Computed values

Q: What does r²SCAN give for Mg1 Pt2 (Fd3̄m)?
A: The volume is 17 Å³/atom.

Task: estimate the PET-OMat-S (machine-learned potential) result for Fe3Co4Ga (P4/mmm).
Answer: bulk modulus 183 GPa

Q: What does HSE give for In1 P1 Se1 Zn1 (R3m)?
A: The electron effective mass is 0.11 m_e.

Task: estimate the DD-r2SCANH result for Ba3 Hf1 Mn1 O9 Ti1 (P3m1).
Answer: theoretical band gap 3.2 eV

Task: estimate the mBEEF result for Fe7 Re6 (R3̄m).
Answer: density of states within about 0.4 eV of the Fermi level 0.927 states/eV per atom, spin polarisation near the Fermi level -1.64 % and largest spin moment on one atom 1.615 μB

Task: estimate the HSE result for Bi1 Cl6 Cr1 (C2) (up-up-down magnetic order).
Answer: largest spin moment on one atom 2.782 μB and energy relative to the parallel start -0.975 meV per Cr atom

Task: estimate the LDA result for C₁₆H₂₄Cl₄CuN₂ (C2) (remark: doubtful).
Answer: hole mass (harmonic mean over directions) 8.667 m_e

Q: What does HSE give for Mn1 O6 W1 Zn2 (P1) (parallel (FM) spin order)?
A: The theoretical band gap is 2.2 eV.

Task: estimate the HSE06+D3 result for F3 H3 Mo1 (R3m) (at 8 GPa).
Answer: volume 8 Å³/atom

Q: What does r²SCAN give for Hg1 Mg4 Se2 Te3 (R3m)?
A: The volume is 31 Å³/atom.

Q: What does r²SCAN give for Al3 Ga3 P2 Sb4 (Cm)?
A: The formation energy is -0.3 eV/atom.

Q: What does r2SCAN+D3(BJ)+SOC give for FrKNaAs (P-3m1) (remark: doubtful: it relaxed to a cell whose proportions differ from the given one's by over 8%)?
A: The electron effective mass is 0.12 m_e.

Task: estimate the MS0 result for chalcopyrite silver thioaluminate.
Answer: formation energy -0.9 eV/atom

Task: estimate the SevenNet-l3i5 (machine-learned potential) result for Ag4 Bi1 Sn1 (F4̄3m).
Answer: lowest optical phonon at the zone centre (negative if imaginary) -25.97 cm⁻¹

Task: estimate the GGA-PBEsol result for Cu1 Pd2 V1 (Fmmm) (remark: doubtful: it relaxed to a cell whose proportions differ from the given one's by over 8%).
Answer: density of states within about 0.4 eV of the Fermi level 0.786 states/eV per atom and largest spin moment on one atom 1.062 μB

Q: What does r2SCAN+SOC give for MoAs (molybdenum monoarsenide) (Cmcm)?
A: The theoretical band gap is 0.0 eV.

Q: What does r²SCAN give for S1 Sb4 Sc6 Se1 (C2)?
A: The density of states within about 0.4 eV of the Fermi level is 0.400 states/eV per atom.

Task: estimate the GGA-PBEsol result for Si5 Sn1 (P3m1).
Answer: density of states within about 0.4 eV of the Fermi level 0.110 states/eV per atom

Task: estimate the MACE-MPA-0 (machine-learned potential) result for Co6 Ru1 (C2/m).
Answer: formation energy 0.1 eV/atom

Task: estimate the r²SCAN result for Au1 H6 Li1 Rb2 (I4/mmm) (+1% strain applied along the [100] axis) (remark: doubtful).
Answer: electron effective mass 0.97 m_e

Task: estimate the HSE result for Al1 N3 W1 (Pmc2₁).
Answer: onset of strong absorption (10 per μm) 2.726 eV, reflectance at 589 nm 25.46 %, refractive index at 589 nm 3.037, extinction coefficient at 589 nm 0.000, refractive index at 193 nm 2.096 and extinction coefficient at 193 nm 1.436

Task: estimate the rVV10 result for S8 Sn1 V1 W2 (Imm2) ((010) biaxial strain, ε = -1.5%).
Answer: volume 19 Å³/atom

Q: What does LAK give for Co3 Ru2 Si10 (R3̄m) (at 2.5 GPa)?
A: The density of states within about 0.4 eV of the Fermi level is 0.313 states/eV per atom.

Q: What does LDA give for Cu1 Mg3 Rh1 Y3 Zn1 (P6̄2m) (remark: doubtful: it includes the strain energy of another functional's geometry)?
A: The energy relative to the P-6 order is 1.602 meV/atom.